Calculated properties

AgTlTe (silver thallium telluride) in Cmcm, orthorhombic was studied in PET-OMat-S (machine-learned potential) (remark: doubtful: it relaxed to a cell whose proportions differ from the given one's by over 8%), where its total energy with respect to the Pnma structure equals 13.83 meV per atom.